Relaxed structures from a DFT study of the reaction O-H* + O-Zr(C5H5)(NMe2)2* → (O)2Zr(C5H5)(NMe2)* + HNMe2 (later ligand exchange; following O-H* + ZrCp(NMe2)3 → O-Zr(C5H5)(NMe2)2* + HNMe2; the grafted Zr is bonded to one O of the surface) on Si(100)-(2×1), with one OH and one H on each dimer, and every OH on the same side of the row

They can include metastable forms, forms that only their symmetry keeps from distorting, and reference structures, such as a clean host or a free molecule. Many lattices were held, and may come from another functional. Learned potentials proposed many of the starting structures, and made any amorphous part.

A slab (9 C, 40 H, 2 N, 4 O, 56 Si and 1 Zr atoms), relaxed in r2SCAN+rVV10 with the first 32 atoms held:
112
Lattice="10.8715 0 0 0 10.8715 0 0 0 27.5" pbc="T T F"
H 0.806 0.806 6.005
H 6.239 0.804 6
H 1.912 1.912 6.005
H 7.35 1.914 6
H 3.524 3.524 6.005
H 8.957 3.522 6
H 4.63 4.63 6.005
H 10.068 4.632 6
H 0.804 6.239 6
H 6.242 6.242 6.005
H 7.348 7.348 6.005
H 1.914 7.35 6
H 3.522 8.957 6
H 8.959 8.959 6.005
H 4.632 10.068 6
H 10.066 10.066 6.005
Si 0 0 6.928
Si 5.436 0 6.928
Si 2.718 2.718 6.928
Si 8.154 2.718 6.928
Si 0 5.436 6.928
Si 5.436 5.436 6.928
Si 2.718 8.154 6.928
Si 8.154 8.154 6.928
Si 4.077 1.359 8.287
Si 9.513 1.359 8.287
Si 1.359 4.077 8.287
Si 6.795 4.077 8.287
Si 4.077 6.795 8.287
Si 9.513 6.795 8.287
Si 1.359 9.513 8.287
Si 6.795 9.513 8.287
Si 8.133 0.023 9.641
Si 5.457 2.696 9.642
Si 10.848 2.739 9.645
Si 8.181 5.408 9.64
Si 2.695 5.459 9.64
Si 0.022 8.131 9.64
Si 5.412 8.177 9.639
Si 2.732 10.859 9.646
Si 1.347 1.363 10.937
Si 4.071 4.075 10.918
Si 6.799 6.791 10.905
Si 9.515 9.513 10.916
Si 6.8 1.363 11.074
Si 9.513 4.07 11.084
Si 1.356 6.791 11.074
Si 4.076 9.52 11.069
Si 2.712 2.726 12.249
Si 5.456 5.421 12.222
Si 8.163 8.14 12.221
Si 10.866 10.859 12.257
Si 5.445 0 12.462
Si 8.163 2.702 12.487
Si 0.006 5.426 12.478
Si 2.719 8.156 12.457
Si 4.018 1.429 13.706
Si 6.732 4.138 13.726
Si 4.159 6.726 13.675
Si 9.449 6.86 13.711
Si 6.879 9.437 13.693
Si 1.298 9.568 13.729
Si 9.575 1.268 13.758
Si 1.422 4.01 13.758
Si 2.238 0.497 14.915
Si 4.911 3.238 14.915
Si 3.23 4.968 14.926
Si 7.648 5.947 14.919
Si 5.932 7.655 14.909
Si 10.371 8.644 14.934
Si 0.512 2.19 14.969
Si 8.631 10.337 14.987
H 2.629 0.156 16.318
H 5.22 2.894 16.333
H 8.005 5.597 16.331
H 10.738 8.233 16.325
O 5.415 8.052 16.448
O 0.101 2.502 16.518
O 2.849 5.461 16.477
O 8.06 10.585 16.512
H 3.396 6.189 16.798
H 5.964 8.71 16.892
H 8.094 3.08 16.985
H 8.448 0.396 17.138
H 6.793 1.957 17.385
H 10.735 10.738 17.442
C 7.639 2.514 17.808
H 1.357 9.965 17.968
H 1.428 4.922 18.166
H 9.644 5.268 18.321
C 0.425 10.418 18.334
N 8.606 1.604 18.409
Zr 10.6 2.29 18.454
H 7.232 3.238 18.534
H 10.695 9.63 18.814
C 0.781 4.529 18.941
C 10.25 4.702 19.019
H 7.157 0.246 19.134
N 0.676 0.663 19.234
C 8.004 0.848 19.496
H 8.738 0.171 19.941
C 1.171 3.69 20.011
H 2.464 10.739 20.02
C 9.775 3.982 20.145
H 2.18 3.357 20.216
H 7.62 1.509 20.291
C 1.491 0.26 20.354
H 8.745 3.914 20.469
C 0.012 3.356 20.758
H 1.004 10.333 20.935
H 1.675 1.102 21.023
H 10.846 2.719 21.631

A slab (9 C, 40 H, 2 N, 4 O, 56 Si and 1 Zr atoms), relaxed in r2SCAN+rVV10 with the first 32 atoms held:
112
Lattice="10.8715 0 0 0 10.8715 0 0 0 27.5" pbc="T T F"
H 0.806 0.806 6.005
H 6.239 0.804 6
H 1.912 1.912 6.005
H 7.35 1.914 6
H 3.524 3.524 6.005
H 8.957 3.522 6
H 4.63 4.63 6.005
H 10.068 4.632 6
H 0.804 6.239 6
H 6.242 6.242 6.005
H 7.348 7.348 6.005
H 1.914 7.35 6
H 3.522 8.957 6
H 8.959 8.959 6.005
H 4.632 10.068 6
H 10.066 10.066 6.005
Si 0 0 6.928
Si 5.436 0 6.928
Si 2.718 2.718 6.928
Si 8.154 2.718 6.928
Si 0 5.436 6.928
Si 5.436 5.436 6.928
Si 2.718 8.154 6.928
Si 8.154 8.154 6.928
Si 4.077 1.359 8.287
Si 9.513 1.359 8.287
Si 1.359 4.077 8.287
Si 6.795 4.077 8.287
Si 4.077 6.795 8.287
Si 9.513 6.795 8.287
Si 1.359 9.513 8.287
Si 6.795 9.513 8.287
Si 8.13 0.026 9.64
Si 5.454 2.697 9.644
Si 10.848 2.739 9.643
Si 8.181 5.409 9.641
Si 2.698 5.456 9.642
Si 0.023 8.129 9.639
Si 5.412 8.176 9.639
Si 2.736 10.857 9.647
Si 1.352 1.364 10.932
Si 4.072 4.073 10.927
Si 6.796 6.791 10.908
Si 9.514 9.515 10.908
Si 6.796 1.364 11.077
Si 9.514 4.068 11.083
Si 1.36 6.79 11.073
Si 4.08 9.518 11.071
Si 5.461 5.417 12.231
Si 8.157 8.151 12.215
Si -0.001 10.857 12.241
Si 2.71 2.724 12.258
Si 5.444 0.001 12.471
Si 8.162 2.703 12.487
Si 0.011 5.421 12.474
Si 2.724 8.152 12.458
Si 9.577 1.257 13.737
Si 4.012 1.426 13.718
Si 6.739 4.137 13.741
Si 4.161 6.72 13.683
Si 9.449 6.863 13.684
Si 6.881 9.443 13.708
Si 1.3 9.571 13.717
Si 1.42 4.006 13.769
Si 2.22 0.498 14.924
Si 4.921 3.224 14.932
Si 3.233 4.96 14.94
Si 7.663 5.962 14.912
Si 5.935 7.654 14.913
Si 10.381 8.63 14.911
Si 0.485 2.19 14.972
Si 8.653 10.332 14.989
H 2.599 0.127 16.326
H 5.246 2.842 16.34
H 8.064 5.659 16.32
H 10.769 8.186 16.284
O 0.012 2.5 16.503
O 2.836 5.453 16.486
O 5.416 8.04 16.455
O 8.112 10.628 16.52
H 3.372 6.185 16.814
H 5.947 8.712 16.898
H 8.149 2.305 17.123
H 8.746 0.089 17.226
H 7.325 3.861 17.233
H 0.559 10.511 17.728
C 7.72 3.031 17.833
H 2.254 3.995 18.198
H 10.223 9.312 18.2
H 6.87 2.526 18.317
Zr 10.399 2.436 18.427
C 10.7 10.255 18.505
N 9.714 0.443 18.661
N 8.704 3.488 18.805
H 2.45 1.418 18.958
C 1.723 3.525 19.016
H 7.791 5.366 19.088
C 1.815 2.169 19.413
H 8.2 10.032 19.398
H 0.381 10.057 19.439
C 8.736 0.08 19.678
C 8.158 4.506 19.669
H 7.999 0.878 19.802
C 0.757 4.149 19.839
H 0.442 5.182 19.769
H 7.305 4.122 20.251
H 8.913 4.865 20.37
C 0.917 1.96 20.492
H 9.211 10.768 20.656
C 0.263 3.184 20.754
H 0.752 1.027 21.013
H 10.375 3.347 21.507

A slab (9 C, 40 H, 2 N, 4 O, 56 Si and 1 Zr atoms), relaxed in r2SCAN+rVV10 with the first 32 atoms held:
112
Lattice="10.8715 0 0 0 10.8715 0 0 0 27.5" pbc="T T F"
H 0.806 0.806 6.005
H 6.239 0.804 6
H 1.912 1.912 6.005
H 7.35 1.914 6
H 3.524 3.524 6.005
H 8.957 3.522 6
H 4.63 4.63 6.005
H 10.068 4.632 6
H 0.804 6.239 6
H 6.242 6.242 6.005
H 7.348 7.348 6.005
H 1.914 7.35 6
H 3.522 8.957 6
H 8.959 8.959 6.005
H 4.632 10.068 6
H 10.066 10.066 6.005
Si 0 0 6.928
Si 5.436 0 6.928
Si 2.718 2.718 6.928
Si 8.154 2.718 6.928
Si 0 5.436 6.928
Si 5.436 5.436 6.928
Si 2.718 8.154 6.928
Si 8.154 8.154 6.928
Si 4.077 1.359 8.287
Si 9.513 1.359 8.287
Si 1.359 4.077 8.287
Si 6.795 4.077 8.287
Si 4.077 6.795 8.287
Si 9.513 6.795 8.287
Si 1.359 9.513 8.287
Si 6.795 9.513 8.287
Si 8.133 0.023 9.641
Si 5.459 2.696 9.642
Si 10.845 2.741 9.643
Si 8.179 5.408 9.641
Si 2.696 5.459 9.64
Si 0.023 8.131 9.64
Si 5.415 8.175 9.64
Si 2.732 10.857 9.645
Si 1.344 1.362 10.928
Si 4.076 4.078 10.918
Si 6.799 6.79 10.911
Si 9.514 9.513 10.916
Si 6.803 1.364 11.076
Si 9.508 4.069 11.085
Si 1.357 6.791 11.073
Si 4.079 9.519 11.066
Si 2.713 2.724 12.235
Si 5.455 5.423 12.234
Si 8.168 8.137 12.225
Si 10.862 10.864 12.252
Si 8.161 2.704 12.497
Si 0.002 5.426 12.474
Si 2.724 8.156 12.454
Si 5.449 10.87 12.46
Si 4.014 1.429 13.693
Si 1.422 4.005 13.736
Si 6.731 4.141 13.743
Si 4.157 6.731 13.688
Si 9.452 6.856 13.719
Si 6.881 9.435 13.695
Si 1.301 9.571 13.713
Si 9.578 1.268 13.765
Si 2.242 0.492 14.906
Si 4.889 3.241 14.906
Si 3.214 4.967 14.919
Si 7.653 5.951 14.936
Si 5.936 7.658 14.92
Si 10.387 8.643 14.928
Si 0.521 2.195 14.964
Si 8.648 10.32 14.982
H 2.664 0.116 16.29
H 5.142 2.894 16.333
H 8.02 5.612 16.346
H 10.761 8.274 16.329
O 0.108 2.572 16.497
O 2.811 5.412 16.475
O 5.429 8.065 16.458
O 8.092 10.523 16.525
H 7.02 1.995 16.771
H 8.36 3.144 16.752
H 3.358 6.117 16.843
H 5.993 8.71 16.902
H 8.451 0.35 17.131
C 7.677 2.595 17.414
H 0.731 5.111 17.708
H 7.057 3.341 17.934
H 10.294 6.279 17.936
H 1.266 10.66 18.005
N 8.412 1.742 18.347
Zr 10.359 2.478 18.374
C 0 5.482 18.432
H 6.773 0.461 18.734
H 2.589 2.02 18.702
C 1.019 0.441 18.831
N 9.999 4.421 18.896
C 1.712 1.621 19.196
C 7.501 1.09 19.269
H 0.558 5.947 19.263
H 8.382 5.659 19.451
C 10.792 0.294 19.702
H 10.063 10.368 19.661
H 6.925 1.829 19.848
C 9.037 4.878 19.871
H 8.046 0.458 19.971
H 8.398 4.053 20.203
C 1.05 2.19 20.315
C 10.808 1.373 20.622
H 1.336 3.097 20.831
H 9.525 5.308 20.762
H 10.091 1.547 21.414

A slab (9 C, 40 H, 2 N, 4 O, 56 Si and 1 Zr atoms), relaxed in r2SCAN+rVV10 with the first 32 atoms held:
112
Lattice="10.8715 0 0 0 10.8715 0 0 0 27.5" pbc="T T F"
H 0.806 0.806 6.006
H 6.239 0.804 6
H 1.912 1.912 6.006
H 7.35 1.914 6
H 3.524 3.524 6.006
H 8.957 3.522 6
H 4.63 4.63 6.006
H 10.068 4.632 6
H 0.804 6.239 6
H 6.242 6.242 6.006
H 7.348 7.348 6.006
H 1.914 7.35 6
H 3.522 8.957 6
H 8.959 8.959 6.006
H 4.632 10.068 6
H 10.066 10.066 6.006
Si 0 0 6.928
Si 5.436 0 6.928
Si 2.718 2.718 6.928
Si 8.154 2.718 6.928
Si 0 5.436 6.928
Si 5.436 5.436 6.928
Si 2.718 8.154 6.928
Si 8.154 8.154 6.928
Si 4.077 1.359 8.287
Si 9.513 1.359 8.287
Si 1.359 4.077 8.287
Si 6.795 4.077 8.287
Si 4.077 6.795 8.287
Si 9.513 6.795 8.287
Si 1.359 9.513 8.287
Si 6.795 9.513 8.287
Si 8.13 0.026 9.64
Si 5.455 2.697 9.643
Si 10.848 2.739 9.643
Si 8.182 5.409 9.641
Si 2.699 5.457 9.642
Si 0.023 8.129 9.639
Si 5.413 8.176 9.639
Si 2.735 10.857 9.647
Si 1.351 1.364 10.932
Si 4.073 4.074 10.926
Si 6.797 6.791 10.907
Si 9.514 9.515 10.908
Si 6.796 1.365 11.077
Si 9.513 4.068 11.083
Si 1.359 6.79 11.073
Si 4.08 9.518 11.071
Si 5.462 5.417 12.231
Si 8.158 8.151 12.216
Si 10.87 10.857 12.243
Si 2.709 2.724 12.255
Si 5.444 0.001 12.47
Si 8.162 2.703 12.488
Si 0.01 5.422 12.473
Si 2.724 8.153 12.459
Si 9.576 1.256 13.737
Si 4.01 1.426 13.715
Si 6.738 4.137 13.742
Si 4.16 6.72 13.683
Si 9.449 6.862 13.685
Si 6.88 9.442 13.706
Si 1.301 9.571 13.719
Si 1.42 4.007 13.765
Si 2.22 0.499 14.924
Si 4.917 3.224 14.93
Si 3.231 4.961 14.937
Si 7.663 5.962 14.913
Si 5.935 7.654 14.913
Si 10.381 8.63 14.913
Si 0.485 2.192 14.968
Si 8.649 10.33 14.989
H 2.599 0.131 16.327
H 5.235 2.837 16.337
H 8.066 5.66 16.321
H 10.768 8.187 16.286
O 0.011 2.511 16.497
O 2.833 5.458 16.483
O 5.416 8.042 16.455
O 8.103 10.623 16.518
H 3.369 6.192 16.808
H 5.947 8.717 16.895
H 8.149 2.309 17.066
H 8.732 0.095 17.225
H 7.286 3.844 17.176
H 0.545 10.533 17.733
C 7.692 3.019 17.775
H 6.848 2.489 18.243
H 2.168 4.117 18.222
H 10.204 9.335 18.195
Zr 10.364 2.462 18.412
C 10.679 10.277 18.504
N 9.692 0.466 18.653
N 8.65 3.493 18.763
H 2.441 1.538 18.945
C 1.646 3.62 19.031
H 7.709 5.358 19.037
C 1.78 2.261 19.407
H 0.352 10.078 19.442
H 8.179 10.061 19.402
C 8.07 4.496 19.62
C 8.717 0.11 19.675
H 7.982 0.91 19.797
H 0.305 5.222 19.798
C 0.654 4.199 19.855
H 7.205 4.096 20.172
H 8.8 4.856 20.347
C 0.88 2.006 20.474
C 0.184 3.203 20.75
H 9.195 10.803 20.652
H 0.743 1.06 20.98
H 10.285 3.328 21.498

A slab (9 C, 40 H, 2 N, 4 O, 56 Si and 1 Zr atoms), relaxed in r2SCAN+rVV10 with the first 32 atoms held:
112
Lattice="10.8715 0 0 0 10.8715 0 0 0 27.5" pbc="T T F"
H 0.806 0.806 6.006
H 6.239 0.804 6
H 1.912 1.912 6.006
H 7.35 1.914 6
H 3.524 3.524 6.006
H 8.957 3.522 6
H 4.63 4.63 6.006
H 10.068 4.632 6
H 0.804 6.239 6
H 6.242 6.242 6.006
H 7.348 7.348 6.006
H 1.914 7.35 6
H 3.522 8.957 6
H 8.959 8.959 6.006
H 4.632 10.068 6
H 10.066 10.066 6.006
Si 0 0 6.928
Si 5.436 0 6.928
Si 2.718 2.718 6.928
Si 8.154 2.718 6.928
Si 0 5.436 6.928
Si 5.436 5.436 6.928
Si 2.718 8.154 6.928
Si 8.154 8.154 6.928
Si 4.077 1.359 8.287
Si 9.513 1.359 8.287
Si 1.359 4.077 8.287
Si 6.795 4.077 8.287
Si 4.077 6.795 8.287
Si 9.513 6.795 8.287
Si 1.359 9.513 8.287
Si 6.795 9.513 8.287
Si 8.13 0.027 9.64
Si 5.455 2.697 9.643
Si 10.848 2.739 9.643
Si 8.181 5.41 9.641
Si 2.698 5.458 9.642
Si 0.023 8.13 9.639
Si 5.413 8.176 9.639
Si 2.736 10.857 9.646
Si 1.352 1.364 10.93
Si 4.073 4.074 10.924
Si 6.798 6.793 10.908
Si 9.514 9.515 10.908
Si 6.795 1.364 11.077
Si 9.513 4.069 11.082
Si 1.359 6.792 11.073
Si 4.081 9.519 11.071
Si 5.463 5.417 12.229
Si 8.157 8.154 12.218
Si 0 10.857 12.241
Si 2.709 2.725 12.254
Si 5.443 0.001 12.472
Si 8.162 2.704 12.486
Si 0.009 5.424 12.472
Si 2.724 8.156 12.458
Si 9.576 1.258 13.733
Si 4.01 1.428 13.715
Si 6.739 4.137 13.741
Si 4.162 6.722 13.677
Si 9.449 6.865 13.685
Si 6.879 9.444 13.712
Si 1.301 9.573 13.72
Si 1.42 4.01 13.761
Si 2.218 0.505 14.924
Si 4.916 3.226 14.928
Si 3.233 4.965 14.931
Si 7.662 5.962 14.911
Si 5.933 7.653 14.914
Si 10.38 8.632 14.912
Si 0.482 2.2 14.962
Si 8.653 10.336 14.991
H 2.601 0.138 16.326
H 5.231 2.842 16.338
H 8.063 5.66 16.32
H 10.766 8.187 16.285
O 10.869 2.536 16.484
O 2.843 5.473 16.475
O 5.412 8.034 16.457
O 8.116 10.637 16.521
H 3.372 6.222 16.779
H 5.945 8.704 16.902
H 8.141 2.347 17.069
H 8.749 0.114 17.222
H 7.259 3.866 17.221
H 0.578 10.601 17.688
C 7.684 3.035 17.798
H 2.149 4.172 18.188
H 10.273 9.372 18.162
H 6.854 2.484 18.267
Zr 10.369 2.492 18.404
C 10.732 10.322 18.47
N 9.724 0.487 18.644
N 8.65 3.504 18.782
H 2.457 1.595 18.897
C 1.643 3.667 19.003
H 7.692 5.355 19.089
C 1.795 2.309 19.373
H 8.243 10.05 19.399
H 0.427 10.129 19.396
C 8.771 0.104 19.675
C 8.072 4.493 19.659
H 8.025 0.89 19.818
C 0.656 4.234 19.842
H 0.298 5.254 19.792
H 7.22 4.079 20.222
H 8.81 4.855 20.376
C 0.912 2.042 20.45
H 9.267 10.793 20.643
C 0.208 3.231 20.74
H 0.791 1.093 20.955
H 10.319 3.347 21.499

A slab (9 C, 40 H, 2 N, 4 O, 56 Si and 1 Zr atoms), relaxed in r2SCAN+rVV10 with the first 32 atoms held:
112
Lattice="10.8715 0 0 0 10.8715 0 0 0 27.5" pbc="T T F"
H 0.806 0.806 6.006
H 6.239 0.804 6
H 1.912 1.912 6.006
H 7.35 1.914 6
H 3.524 3.524 6.006
H 8.957 3.522 6
H 4.63 4.63 6.006
H 10.068 4.632 6
H 0.804 6.239 6
H 6.242 6.242 6.006
H 7.348 7.348 6.006
H 1.914 7.35 6
H 3.522 8.957 6
H 8.959 8.959 6.006
H 4.632 10.068 6
H 10.066 10.066 6.006
Si 0 0 6.928
Si 5.436 0 6.928
Si 2.718 2.718 6.928
Si 8.154 2.718 6.928
Si 0 5.436 6.928
Si 5.436 5.436 6.928
Si 2.718 8.154 6.928
Si 8.154 8.154 6.928
Si 4.077 1.359 8.287
Si 9.513 1.359 8.287
Si 1.359 4.077 8.287
Si 6.795 4.077 8.287
Si 4.077 6.795 8.287
Si 9.513 6.795 8.287
Si 1.359 9.513 8.287
Si 6.795 9.513 8.287
Si 8.127 0.025 9.639
Si 5.444 2.694 9.646
Si 10.849 2.742 9.639
Si 8.18 5.425 9.646
Si 2.696 5.455 9.643
Si 0.017 8.119 9.64
Si 5.417 8.176 9.642
Si 2.752 10.856 9.641
Si 1.373 1.373 10.909
Si 4.056 4.067 10.934
Si 6.804 6.811 10.931
Si 9.499 9.5 10.905
Si 6.785 1.357 11.075
Si 9.517 4.082 11.075
Si 1.353 6.779 11.077
Si 4.094 9.521 11.075
Si 5.466 5.404 12.215
Si 0.036 10.834 12.174
Si 2.679 2.737 12.286
Si 8.139 8.187 12.277
Si 2.729 8.148 12.438
Si 8.157 2.714 12.45
Si 0.01 5.413 12.499
Si 5.45 10.868 12.5
Si 9.616 1.26 13.596
Si 4.153 6.702 13.645
Si 3.998 1.429 13.715
Si 6.738 4.127 13.736
Si 9.449 6.865 13.702
Si 1.311 9.567 13.688
Si 1.386 3.992 13.846
Si 6.879 9.484 13.83
Si 2.211 0.489 14.913
Si 4.91 3.229 14.922
Si 7.655 5.956 14.91
Si 5.899 7.616 14.915
Si 10.396 8.642 14.9
Si 0.41 2.134 15.004
Si 3.232 4.973 14.953
Si 8.77 10.424 14.969
H 2.638 0.045 16.276
H 5.236 2.851 16.332
H 8.034 5.658 16.326
H 10.769 8.267 16.303
O 8.676 0.111 16.505
O 10.618 2.261 16.486
O 2.911 5.51 16.496
O 5.26 7.835 16.457
H 3.483 6.241 16.765
H 7.551 2.412 16.994
H 5.865 8.199 17.111
H 7.5 4.078 17.544
H 7.795 9.161 17.703
Zr 9.651 1.207 17.938
C 7.515 3.038 17.9
H 0.993 9.826 17.899
H 1.944 1.468 17.962
H 6.987 0.414 18.299
H 6.544 2.843 18.391
C 0.712 10.598 18.604
C 1.229 1.043 18.651
C 7.491 9.386 18.727
N 8.64 2.775 18.777
H 6.465 9.034 18.917
N 7.617 10.829 18.956
H 8.148 8.846 19.412
H 8.786 4.726 19.551
C 0.596 1.73 19.705
C 10.636 10.472 19.651
C 8.667 3.684 19.89
H 10.079 9.577 19.891
H 0.759 2.767 19.963
C 7.194 0.303 20.317
C 10.559 0.84 20.325
H 7.257 1.383 20.452
H 7.729 3.648 20.473
H 6.172 10.836 20.532
H 9.492 3.453 20.565
H 7.869 10.694 21.029
H 9.914 1.073 21.161

A slab (7 C, 33 H, 1 N, 4 O, 56 Si and 1 Zr atoms), relaxed in r2SCAN+rVV10 with the first 32 atoms held:
102
Lattice="10.8715 0 0 0 10.8715 0 0 0 27.5" pbc="T T F"
H 0.806 0.806 6.006
H 6.239 0.804 6
H 1.912 1.912 6.006
H 7.35 1.914 6
H 3.524 3.524 6.006
H 8.957 3.522 6
H 4.63 4.63 6.006
H 10.068 4.632 6
H 0.804 6.239 6
H 6.242 6.242 6.006
H 7.348 7.348 6.006
H 1.914 7.35 6
H 3.522 8.957 6
H 8.959 8.959 6.006
H 4.632 10.068 6
H 10.066 10.066 6.006
Si 0 0 6.928
Si 5.436 0 6.928
Si 2.718 2.718 6.928
Si 8.154 2.718 6.928
Si 0 5.436 6.928
Si 5.436 5.436 6.928
Si 2.718 8.154 6.928
Si 8.154 8.154 6.928
Si 4.077 1.359 8.287
Si 9.513 1.359 8.287
Si 1.359 4.077 8.287
Si 6.795 4.077 8.287
Si 4.077 6.795 8.287
Si 9.513 6.795 8.287
Si 1.359 9.513 8.287
Si 6.795 9.513 8.287
Si 8.129 0.024 9.64
Si 5.449 2.695 9.644
Si 10.849 2.742 9.641
Si 8.18 5.421 9.644
Si 2.696 5.456 9.643
Si 0.019 8.123 9.64
Si 5.415 8.177 9.642
Si 2.746 10.855 9.641
Si 1.37 1.37 10.915
Si 4.064 4.07 10.929
Si 6.802 6.805 10.925
Si 9.504 9.502 10.909
Si 6.789 1.358 11.074
Si 9.517 4.082 11.077
Si 1.356 6.787 11.077
Si 4.084 9.518 11.075
Si 5.462 5.411 12.22
Si 0.031 10.839 12.193
Si 2.698 2.729 12.274
Si 8.147 8.17 12.263
Si 5.442 0 12.487
Si 8.159 2.713 12.456
Si 0.007 5.426 12.492
Si 2.724 8.149 12.454
Si 9.608 1.261 13.631
Si 4.005 1.428 13.725
Si 6.737 4.131 13.73
Si 4.155 6.704 13.665
Si 9.45 6.869 13.718
Si 1.303 9.571 13.709
Si 1.409 4.007 13.802
Si 6.863 9.463 13.781
Si 2.216 0.492 14.928
Si 4.925 3.224 14.934
Si 7.654 5.948 14.92
Si 5.909 7.624 14.924
Si 10.382 8.656 14.926
Si 0.463 2.163 14.963
Si 3.235 4.962 14.958
Si 8.702 10.4 14.955
H 2.592 0.105 16.322
H 5.281 2.848 16.337
H 8.019 5.62 16.333
H 10.76 8.283 16.322
O 8.466 0.081 16.493
O 10.749 2.362 16.49
O 2.853 5.47 16.494
O 5.304 7.903 16.462
H 3.425 6.171 16.829
H 5.879 8.386 17.063
H 7.371 3.629 17.303
Zr 9.551 1.287 17.659
C 7.813 3.118 18.147
H 6.444 1.387 18.441
N 10.859 10.851 18.523
H 1.558 1.377 18.598
H 9.626 4.342 18.573
H 9.484 9.268 18.658
H 2.064 10.56 18.743
C 7.323 1.937 18.751
C 8.997 3.498 18.823
H 0.308 8.783 18.787
C 1.279 0.406 19.022
C 10.458 9.568 19.059
C 8.205 1.582 19.799
C 9.241 2.55 19.844
H 1.284 0.496 20.121
H 10.386 9.586 20.16
H 8.115 0.721 20.449
H 10.08 2.55 20.528

A slab (7 C, 33 H, 1 N, 4 O, 56 Si and 1 Zr atoms), relaxed in r2SCAN+rVV10 with the first 32 atoms held:
102
Lattice="10.8715 0 0 0 10.8715 0 0 0 27.5" pbc="T T F"
H 0.806 0.806 6.006
H 6.239 0.804 6
H 1.912 1.912 6.006
H 7.35 1.914 6
H 3.524 3.524 6.006
H 8.957 3.522 6
H 4.63 4.63 6.006
H 10.068 4.632 6
H 0.804 6.239 6
H 6.242 6.242 6.006
H 7.348 7.348 6.006
H 1.914 7.35 6
H 3.522 8.957 6
H 8.959 8.959 6.006
H 4.632 10.068 6
H 10.066 10.066 6.006
Si 0 0 6.928
Si 5.436 0 6.928
Si 2.718 2.718 6.928
Si 8.154 2.718 6.928
Si 0 5.436 6.928
Si 5.436 5.436 6.928
Si 2.718 8.154 6.928
Si 8.154 8.154 6.928
Si 4.077 1.359 8.287
Si 9.513 1.359 8.287
Si 1.359 4.077 8.287
Si 6.795 4.077 8.287
Si 4.077 6.795 8.287
Si 9.513 6.795 8.287
Si 1.359 9.513 8.287
Si 6.795 9.513 8.287
Si 8.133 0.023 9.643
Si 5.464 2.702 9.642
Si 10.847 2.742 9.641
Si 8.167 5.412 9.644
Si 2.696 5.46 9.642
Si 0.026 8.139 9.645
Si 5.414 8.175 9.643
Si 2.736 10.842 9.64
Si 1.351 1.35 10.91
Si 4.087 4.087 10.916
Si 6.782 6.787 10.927
Si 9.52 9.523 10.925
Si 6.804 1.366 11.077
Si 9.506 4.075 11.076
Si 1.364 6.8 11.077
Si 4.073 9.504 11.078
Si 2.748 2.685 12.197
Si 8.18 8.127 12.219
Si 10.864 0.018 12.263
Si 5.416 5.447 12.273
Si 8.16 2.718 12.492
Si 0.005 5.43 12.457
Si 2.725 8.143 12.492
Si 5.443 10.868 12.453
Si 1.452 3.979 13.636
Si 4.023 1.416 13.71
Si 6.72 4.147 13.726
Si 9.455 6.848 13.731
Si 6.873 9.422 13.662
Si 1.296 9.587 13.715
Si 9.583 1.309 13.787
Si 4.128 6.726 13.803
Si 2.231 0.497 14.925
Si 4.932 3.21 14.932
Si 7.641 5.942 14.934
Si 10.373 8.665 14.919
Si 8.626 10.339 14.923
Si 0.554 2.242 14.962
Si 3.18 4.883 14.965
Si 5.954 7.683 14.957
H 2.607 0.121 16.321
H 5.308 2.824 16.325
H 7.995 5.568 16.338
H 10.741 8.337 16.332
O 0.33 2.786 16.505
O 2.594 5.087 16.492
O 5.576 8.196 16.492
O 8.015 10.612 16.46
H 6.145 8.904 16.818
H 8.59 0.217 17.068
H 10.078 6.328 17.29
Zr 1.408 4.005 17.665
C 10.518 5.819 18.137
H 9.162 4.075 18.415
N 2.731 2.718 18.538
H 1.365 1.124 18.644
H 4.286 4.13 18.646
H 1.444 7.058 18.582
C 10.033 4.632 18.735
H 3.062 0.649 18.787
H 4.809 2.446 18.788
C 0.822 6.206 18.823
C 2.333 1.427 19.059
C 4.011 3.154 19.059
C 0.038 4.281 19.787
C 1.066 5.257 19.844
H 2.25 1.435 20.159
H 3.999 3.236 20.159
H 10.824 3.415 20.43
H 1.899 5.263 20.535
